DFT results

- amorphous mixed oxide of indium, gallium and zinc in the atomic proportions 1:1:4, In atom (neighbours O at 2.03, 2.15, 2.19 and 2.26 Å; H at 1.78 Å; nearest metal Zn at 3.00 Å; 1.78 Å from the defect) at an O vacancy with one H 2.5 Å away (charge 0; as H on metal; the missing O was bonded to 1 In, 1 Ga and 2 Zn; the metals nearest to the vacant site are Ga at 1.8 Å, Zn at 2.1 Å, In at 2.4 Å, Zn at 2.5 Å and Ga at 3.3 Å): HSE06 on r²SCAN geometries (remark: not checked against measurements; a learned potential made the glass; this method's Ga and In couplings were 30 to 70% too small in two measured radicals; the isotropic part lacks core polarization; this form is never the stable one in HSE06) isotropic hyperfine parameter a for In-115 -54.1 MHz, principal value of A(¹¹⁵In) with the smallest magnitude -46.5 MHz, ¹¹⁵In hyperfine coupling tensor principal component (intermediate in magnitude) -56.7 MHz, principal hyperfine parameter Aii of ¹¹⁵In (largest in magnitude) -59.1 MHz
- reaction cyclo[C(CH3)(NCH3)N(CH3)SiH2]* → cyclo[C(CH3)(NCH3)N(CH3)SiH]* + H* on Ni/Si-terminated NiSi(010) (axes b < a < c): harmonic transition-state theory on r²SCAN+rVV10//rev-vdW-DF2 (remark: the same calculation in rev-vdW-DF2 missed its lab check on barriers; no saddle, as the path falls straight to the products) log10 of the reverse reaction rate per site in s⁻¹ at unit coverages and 300 °C 6.4